First-principles data

Hg₂GeSe₄ [I4̄]
functional: r2SCAN+rVV10
largest eigenvalue of κ_lat (r2SCAN, phonon BTE, T = 300 K): 1.20 W m-1 K-1

Ag₂MgGeSe₄ [I4̄]
functional: r2SCAN+rVV10
largest eigenvalue of κ_lat (r2SCAN, phonon BTE, T = 300 K): 0.43 W m-1 K-1

LiRhSnO₄ [Imma]
functional: r²SCAN
largest eigenvalue of κ_lat (r2SCAN, phonon BTE, T = 300 K): 22.57 W m-1 K-1

NaScSi2O6 [C2/c]
functional: r²SCAN
largest eigenvalue of κ_lat (r2SCAN, phonon BTE, T = 300 K): 6.71 W m-1 K-1

Heusler Fe₂TiSi
functional: r²SCAN
largest eigenvalue of κ_lat (r2SCAN, phonon BTE, T = 300 K): 78.58 W m-1 K-1
increase in κL from natural abundance to isotopically pure at 300 K in r2SCAN: 26.08 %

Mg₂ZnTe₂S [Cmc2₁]
functional: r²SCAN
largest eigenvalue of κ_lat (r2SCAN, phonon BTE, T = 300 K): 7.23 W m-1 K-1

Ag2InAlSe4 [I-4]
functional: r²SCAN
largest eigenvalue of κ_lat (r2SCAN, phonon BTE, T = 300 K): 0.68 W m-1 K-1

Mg₂NbN₃ [C2/c]
functional: r²SCAN
largest eigenvalue of κ_lat (r2SCAN, phonon BTE, T = 300 K): 31.97 W m-1 K-1